Compound & Space group & System & Functional & Remark & Result \\
\hline
Y4ScSe7 & Cm & - & DFT-LDA & - & density of states within about 0.4 eV of the Fermi energy 0.252 states/eV per atom \\
rhombohedral Pt$_4$Ni$_3$ & R3, no. 146 & - & r²SCAN & - & density of states within about 0.4 eV of the Fermi energy 1.019 states/eV per atom; spin polarization near the Fermi level -52.06 %; largest single-site spin moment (m$_{max}$) 0.989 Bohr magnetons \\
rhombohedral CaTiSb$_2$ & R-3m, no. 166 & - & r2SCAN+SOC & - & density of states within about 0.4 eV of the Fermi energy 0.418 states/eV per atom \\
trigonal Mo$_2$C (dimolybdenum carbide) & P-31m, no. 162 & O substitutional on C (O$_\text{C}$) (site 2 of 2), 1 of 9 replaced & vdW-DF3-opt1 & - & density of states within about 0.4 eV of the Fermi energy 0.665 states/eV per atom \\
L12 CrPt$_3$ & - & Ni substitutional on Pt (Ni$_\text{Pt}$), 1 of 24 replaced & r²SCAN & - & density of states within about 0.4 eV of the Fermi energy 1.073 states/eV per atom; spin polarization near the Fermi level 45.16 %; total spin magnetic moment of the cell 25.36 Bohr magnetons; largest single-site spin moment (m$_{max}$) 3.190 Bohr magnetons \\
orthorhombic MgLa$_2$Pt$_3$Zn$_4$ & C222, no. 21 & Hg substitutional on Zn (Hg$_\text{Zn}$) (site 1 of 3), 1 of 12 replaced & HSE & - & density of states within about 0.4 eV of the Fermi energy 0.426 states/eV per atom \\
tetragonal TiV$_5$Sn$_2$ & P-4m2, no. 115 & Al substitutional on Sn (Al$_\text{Sn}$), 1 of 8 replaced & r2SCAN+SOC & - & density of states within about 0.4 eV of the Fermi energy 1.270 states/eV per atom \\
orthorhombic B$_5$N$_4$P & Imm2, no. 44 & neutral B vacancy (V$_\text{B}$) (next to 2 N and 2 P), simulation box of 70 atoms & GGA-PBEsol & doubtful: the cell isn't fully relaxed & density of states within about 0.4 eV of the Fermi energy 0.058 states/eV per atom \\
cubic RhCoZnGa & F-43m, no. 216 & Pb substitutional on Ga (Pb$_\text{Ga}$), 1 of 8 replaced & r²SCAN & - & density of states within about 0.4 eV of the Fermi energy 0.445 states/eV per atom \\
Ta4NbV3C8 & Pmm2 & B substituting for C (site 4 of 6), 1 in 16 & GGA-PBEsol & - & density of states within about 0.4 eV of the Fermi energy 0.418 states/eV per atom \\
hexagonal tantalum disilicide & - & Re substitutional on Ta (Re$_\text{Ta}$), 1 of 18 replaced & r²SCAN & - & density of states within about 0.4 eV of the Fermi energy 0.275 states/eV per atom \\
Rh3Cu4 & I4/mmm & - & HISS & - & density of states within about 0.4 eV of the Fermi energy 0.483 states/eV per atom \\
monoclinic Ti$_2$TaCo$_7$Pt$_2$ & P2/m, no. 10 & Rh substitutional on Co (Rh$_\text{Co}$) (next to 8 Co, 2 Ta and 2 Ti), 1 of 14 replaced & HSE & - & density of states within about 0.4 eV of the Fermi energy 0.354 states/eV per atom \\
Pt4Pd5Zn4 & I4/m & - & GGA-PBEsol & - & density of states within about 0.4 eV of the Fermi energy 0.657 states/eV per atom; Voigt–Reuss–Hill shear modulus 58.36 GPa; isotropic Young's modulus in the Voigt–Reuss–Hill (VRH) scheme 159.6 GPa; c$_{11}$ 245.2 GPa; c$_{12}$ 172.1 GPa; c$_{13}$ 178.6 GPa \\
AlB2-type yttrium diboride & - & - & WC & - & density of states within about 0.4 eV of the Fermi energy 0.343 states/eV per atom \\
hexagonal Au$_3$Ag & P6$_3$/mmc, no. 194 & neutral Au vacancy (V$_\text{Au}$), simulation box of 24 atoms & DFT-LDA & - & density of states within about 0.4 eV of the Fermi energy 0.256 states/eV per atom \\